With r2SCAN+rVV10, we obtain for the reaction Si-O + NH3 → Si-NH2 + H-O of one molecule with one Si-O bond in amorphous phase of MgSiO₃ (local environment of one typical 1.62 Å bond: 4 O around the attacked Si, 1 Si and 3 Mg around the departing O, with angles of 80°, 128° and 139° to the bond at the latter) (remark: barely checked against measurements; a learned potential made the glass; other bonds change too; probably about 0.2 eV too low, to judge by coupled cluster on molecules; the search is unsure in glasses with a metal; the highest of 3 saddles; includes the molecule's move from another atom, where it may react more easily) a reaction barrier measured from the molecule's most stable state beside the bond of 1.63 eV.

Calculations on the etch step (*O)SiF3 + COF2(g) → *OCOF + SiF4(g) (COF2 breaking the last Si-O back bond; once the site has reacted with 2 HF) on amorphous SiO2 with 4.1 OH per nm² (at the Si that starts bonded to F at 1.56, F at 1.57, F at 1.57 and O at 1.60 Å, whose 1.60 Å bond breaks, 1.45 nm² cell) with HSE06-D3(BJ)//r2SCAN+rVV10 with a ωB97M-V cluster correction (remark: r2SCAN+rVV10 missed its lab check on barriers; one patch of a glass that a learned potential made; one site of one small amorphous model; the surface is metastable, as it has a lower form) yield an activation energy from the adsorbed state of 1.86 eV, a transition-state energy minus the sum of the isolated reactant energies of 1.46 eV, a ΔE‡_rev (adsorbed products → TS) of 1.89 eV and an overall barrier height (greatest energy of any state above any preceding one, desorption steps included) of 1.86 eV.

Calculations on the etch step (*Ge)GeBr3 → *GeBr + GeBr2(g) (GeBr2 leaving; once the site has reacted with 2 Br2) on Ge(100)-(2×1), with one Br on each dimer atom (1.28 nm² cell) with r2SCAN+rVV10 (remark: this method missed its lab check on barriers; includes the strain of a crowded layer) yield an activation energy barrier of 0.33 eV.

With rev-vdW-DF2//r2SCAN+rVV10, we obtain for the reaction H* + H* → H2(g) (recombinative desorption) at the two atoms of one dimer (Ge-H and Ge-H) on Cl-terminated Si(001)-(2×1) except at the reaction site (lateral cell area of 2.36 nm²) (remark: r2SCAN+rVV10 missed its lab check on barriers) an activation energy barrier (Ea) of 2.03 eV and a ΔE‡_rev (adsorbed products) of 0.96 eV.

Calculations on the reaction ZnEt2 → ZnEt* + Et* (ZnEt2 = diethylzinc) on TiN (100), bare (slab cell with a surface area of 1.16 nm²) with optB88-vdW//r2SCAN+rVV10 (remark: r2SCAN+rVV10 missed its lab check on barriers) yield an activation barrier from the adsorbed state of 1.20 eV and a transition-state level, with the zero of energy at the separated reactants of 0.16 eV.

With RPBE//r2SCAN+rVV10, we obtain for the etch step (*Si)3SiF + CF3(g) → (*Si)2SiF(CF3) + *Si• (CF3• breaking the Si-Si back bond) on F-terminated Si(111) with one F per top-layer Si atom (A = 1.15 nm² per surface cell) (remark: r2SCAN+rVV10 missed its lab check on barriers; semilocal DFT tends to lower or remove radicals' barriers) an activation energy from the adsorbed state of 1.01 eV, a relative energy of the transition state, with the separated reactants as zero of 1.16 eV and an overall activation energy, taken as the largest climb from any state to a later one of 1.16 eV.

Calculations on the reaction H2(g) → H* + H* (dissociative adsorption; H goes to the Ga adatom and H to the Ga rest atom) at an adatom and the nearest rest atom (bare Ga and bare Ga) on clean GaN(0001)-(2×2) with Ga adatoms (lateral cell area of 1.05 nm²) with HSE06-D3(BJ)//r2SCAN+rVV10 (remark: r2SCAN+rVV10 missed its lab check on barriers) yield an activation energy from the adsorbed state of 0.38 eV, a ΔE‡ measured from the infinitely separated reactants of 0.14 eV, a reverse activation energy of 1.45 eV and an overall reaction barrier, maximum energy rise from any state to a subsequent state of 0.38 eV.

With r2SCAN+rVV10, we obtain for the reaction As (second layer) + Si (top layer) → As (top layer) + Si (second layer) (direct exchange between the top two layers; the two bonded atoms swap places directly, with no adatom or vacancy to help) on clean Si(001)-2×1, strained by −1.5% in its plane (2.29 nm² cell) (remark: not checked against measurements) an activation energy barrier (Ea) of 1.07 eV and a reverse activation energy of 2.12 eV.

With rev-vdW-DF2//r2SCAN+rVV10, we obtain for the reaction O-H* + SiMe3(NEt2) → O-SiMe3* + HNEt2 (first ligand exchange) on hydroxylated m-HfO₂(1̄11), OH_t = 2.3 nm⁻² and OH_br = 2.3 nm⁻² (t = terminal, br = bridging) (lateral cell area of 1.31 nm²) (remark: r2SCAN+rVV10 missed its lab check on barriers; a lower path may exist) an activation energy from the adsorbed state of 0.82 eV, a ΔE‡ measured from the infinitely separated reactants of -0.04 eV, a ΔE‡_rev (adsorbed products) of 0.94 eV and an overall kinetic barrier for reaction and desorption (largest cumulative climb between any state and a later one) of 0.82 eV.

Calculations on the reaction C2H5O* → C2H4O + H* at a full inhibitor layer of ethanol (bound by EtOH + OH* → C2H5O* + H2O; 3.4 per nm²) on OH-terminated a-WO₃ (4.1 OH/nm²) as a model for tungsten native oxide (slab cell with a surface area of 1.46 nm²) with rev-vdW-DF2//r2SCAN+rVV10 (remark: r2SCAN+rVV10 missed its lab check on layers' densities and losses; may be too low, as electrons probably enter the slab's coarsely sampled conduction band; one patch of a glass that a learned potential made) yield a kinetic barrier of 2.11 eV, a ΔE_rxn to the adsorbed products of 2.14 eV, a reaction energy to the separated products of 2.81 eV and an E_des of the gaseous product of 0.67 eV.

With RPBE//r2SCAN+rVV10, we obtain for the reaction H2S(g) → SH* + H* (dissociative adsorption; SH goes to the In atom and H to the P atom) at two top atoms that surface each other across a trough (bare In and bare P) on bare InP(110) (lateral cell size 1.47 nm²) (remark: r2SCAN+rVV10 missed its lab check on barriers) an activation energy from the adsorbed state of 0.20 eV, an energy of the activated complex with the isolated reactants taken as zero of -0.12 eV and a reverse activation energy of 0.26 eV.

With r2SCAN on r2SCAN+rVV10 geometries, we obtain for the reaction P-O + H2O → P-OH + H-O of one molecule with one P-O bond in phosphosilicate glass with one P to eight Si (modelled as Si32P4O74) (mean over 3 typical bonds) (remark: barely checked against measurements; the glass is a bond-switching model; probably about 0.2 eV too low, to judge by coupled cluster on molecules; the H passes by way of another atom; at some sites a higher saddle may lie on the way; at some sites it includes the molecule's move from another atom, where it may react more easily) a reaction barrier measured from the molecule's most stable state beside the bond of 1.76 eV.

With HSE06-D3(BJ)//r2SCAN+rVV10, we obtain for the reaction MoO2Br* + H2 → MoHO2* + HBr on a-Si₃N₄ (4.3 NH₂/nm², 4.3 NH/nm²) after the reaction N-H* + MoO₂Br₂ → N-MoO₂Br* + HBr (slab cell with a surface area of 1.16 nm²) (remark: not checked against measurements; its edge-sharing tetrahedra may be unusually reactive; one patch of a glass that a learned potential made; the precursor's own reaction is doubtful; the slab has a lower form) an activation barrier from the adsorbed state of 1.03 eV, a transition-state level, with the zero of energy at the separated reactants of 0.90 eV and an overall energy change of reaction from isolated reactants to isolated products of 1.34 eV.

Calculations on the reaction C3H9Si* + H2O → C3H10OSi + H* at a full inhibitor layer of (dimethylamino)trimethylsilane (bound by SiMe3(NMe2) + H* → SiC3H9* + C2H7N; 3.4 per nm²) on amorphous TiO₂ with 4.1 OH per 100 Å² of surface (slab cell with a surface area of 1.46 nm²) with ωB97M-V//r2SCAN+rVV10 (remark: r2SCAN+rVV10 missed its lab check on layers' densities and losses; one patch of a glass that a learned potential made) yield an activation barrier from the adsorbed state of 1.31 eV, a transition-state level, with the zero of energy at the separated reactants of 0.88 eV, an energy of the adsorbed products relative to the separated reactants of -0.29 eV, an overall energy change of reaction from isolated reactants to isolated products of 0.75 eV and an E_des of the gaseous product of 1.04 eV.

With HSE06-D3(BJ)//r2SCAN+rVV10, we obtain for the reaction O-H* + HfCl4 → O-HfCl3* + HCl (first ligand exchange) on hydroxylated monoclinic ZrO2(-111), with 2.3 terminal OH, 2.3 bridging OH and 2.3 H2O per nm² (lateral cell size 1.33 nm²) (remark: r2SCAN+rVV10 missed its lab check on barriers; a higher saddle may lie on the way; a lower path may exist; other bonds change too) an activation energy from the adsorbed state of 1.60 eV.

Calculations on the reaction Ru(tmm)(CO)2* + H2 → RuH(CO)2(tmm·H)* (and then RuC6H8O2 leaves to the gas) on AlN(0001), with NH2 on three in four of the top Al atoms and NH3 on the rest, carrying the product of Ru(tmm)(CO)3 → Ru(tmm)(CO)2* + CO (slab cell with a surface area of 1.00 nm²) with r2SCAN+rVV10 (remark: not checked against measurements; the polar slab has an unscreened field; the precursor's own reaction is doubtful; the saddle may be that of another motion) yield an activation barrier from the adsorbed state of 0.83 eV and a transition-state level, with the zero of energy at the separated reactants of 0.75 eV.